DFT results

At the r2SCAN+rVV10 level, the reaction O-H* + Ru(acac)2(CO)2 → O-Ru(acac)(CO)2* + Hacac (Ru(acac)2(CO)2 = bis(acetylacetonato)dicarbonylruthenium) on amorphous Al$_2$O$_3$ surface with an OH density of 7.2 nm⁻² (2.22 nm² cell) (remark: one patch of a glass that a learned potential made; the slab has a lower form) shows a length of the new Ru-O bond in the product of 1.96 Å.